When SrCu3 in No. 166 is calculated with r2SCAN+D3(BJ) (remark: doubtful: it includes the strain energy of another functional's geometry), the formation energy is -0.01 eV/atom.
We ran DFT-r2SCAN on the (10-10) surface of Mg2Pd3Sb in P-3m1 (3.9 Å film) and found that its mean distance to the nearest neighbour is 2.591 Å, its distance between the film's outermost nuclei is 2.686 Å and its shortest distance between two atoms is 2.483 Å.
We ran DFT-r2SCAN on the (110) NiAlP surface in No. 216 (15.4 Å slab) and found that its calculated band gap is 0.00 eV.
We ran DFT-r2SCAN on the (100) V6Mo surface in No. 12 (4.4 Å slab) and found that its density of states within about 0.2 eV of the Fermi level is 1.150 states/eV per atom.